Calculated properties

rev-vdW-DF2//r2SCAN+rVV10 gives the removal of one surface atom as H2O(g) on hydroxyl-covered (111) facet of bixbyite-structured In2O3 carrying 3.4 bridged OH groups per square nanometer, after taking up 4.5 HCl per square nanometer (lateral cell area of 1.78 nm²) (remark: not checked against measurements; a rebuilt layer, which a real surface needn't reach; an upper bound) a removal energy (at the easiest site found, with any ligands taken from the surface) of 0.67 eV.